DFT results

Crystal  Symmetry  Case  Functional  Remark  Maximum atom-resolved spin moment [μB]
KUF6  #148  (11-20) face, thickness t = 3.8 Å  HSE06  -  0.857
RbTiSe2  #15  (001) face, thickness t = 5.5 Å  PBEsol  -  0.746
hexagonal HoH3O3  -  (0001) face, thickness t = 3.5 Å  HSE03  -  3.933
GdRuO4  #14  (001) face, thickness t = 3.6 Å  r2SCAN  not the ground state  6.756
Cu2V2O7  Fdd2  (010) surface, 5.1 Å film  HISS  not the ground state  0.764
Sr2MnAsO6  #87  -  PBEsol  -  3.231
InGa5Al2As8  R3m  neutral As vacancy (site 5 of 8), 48-atom cell  r2SCAN+D3(BJ)-ATM  -  0.148
ordered AlAs0.25Sb0.75  #156  neutral V_{Sb} (site 2 of 3), supercell size: 72 atoms  B3LYP  -  0.065
Co2V2O7  #12  (010) face, thickness t = 12.7 Å  r2SCAN+rVV10  -  2.595
LaMoO4  #15  (010) face, thickness t = 17.2 Å  HSE06  -  1.180
Ca6CoNiMn2O12  #155  -  r2SCAN0  not the ground state  2.957
Cd11InHg4Zn8S24  P3m1  -  vdW-DF-cx  doubtful: the moment doesn't fit the electron count, so bands are partly filled on this k-mesh  0.112
Na3HoCl6  #14  (001) face, thickness t = 5.0 Å  PBEsol  -  3.830
L12 VPd3  -  Y_{Pd}, substitution level 1/24  r2SCAN  -  2.006
PtFeO2  -  film with its surfaces parallel to the (11-20) planes, film thickness ~8 Å, plane indexed on the ordered lattice, Ni replacing the outermost Fe atoms  r2SCAN  -  3.790
CaGa4O7  #15  Ru_{Ga} (site 2 of 2), substitution level 1/16  LDA  doubtful: differences from other cells or methods may come from unequal k-meshes, smearings or other settings  0.694
Ba2RuO2Se2  #12  (010) face, thickness t = 6.0 Å  PBEsol  -  1.144
Al8PAs3Sb4  Pm  neutral Al vacancy (site 5 of 8), 32-atom cell  PBEsol  -  0.143
BaRuO4  I41/a  -  LAK  not the ground state  1.093
MoO2Cl2  -  F_{O} (site 2 of 2) in a sheet, substitution level 1/8  PBEsol  doubtful: the result may have an error that comes from the set-up or the analysis  0.211
Rb2MnBr4  I4/mmm  -  PBEsol  -  4.355
Mg3CdSn2O8  C2/m  neutral Mg vacancy (4-fold site), 28-atom cell  TASK  -  0.413
Sr2OBr2  #72  P_{O}, substitution level 1/6  mTASK  doubtful: differences from other cells or methods may come from unequal k-meshes, smearings or other settings  0.355
CeSbTe  -  film with its surfaces parallel to the (001) planes, ≈9 Å thick, Te → Se substitution at the outermost Te sites  HSE06  -  0.998
Sc3MoO6  #148  -  r2SCAN  -  1.891
scheelite SrWO4  -  Hf_{W}, Hf doping level: 25%  LDA  doubtful: the cells may differ in a second way, such as a distortion that only some of them made, so their differences needn't come from the stated change  0.512
AgNiO2  -  film with its surfaces parallel to the (001) planes, film thickness ~7 Å, plane indexed on the ordered lattice, Na replacing the outermost Ag atoms  HSE06  doubtful: the run may have ended in a false, metastable or unconverged electronic or spin state  0.378
CaZn3F8  #8  neutral V_{Zn} (site 1 of 3), supercell size: 36 atoms  r2SCAN+D3(BJ)-ATM  -  0.140
BaGd2PdO5  P4/mbm  -  vdW-DF2  -  6.740
InNH5OF4  #2  neutral V_{H} (site 3 of 5), supercell size: 24 atoms  r2SCAN  doubtful  0.644
ScV2AlO6  R3  -  r2SCAN  -  1.676
In3PAsSb  #115  neutral In_{As}, supercell size: 24 atoms  LDA  -  0.000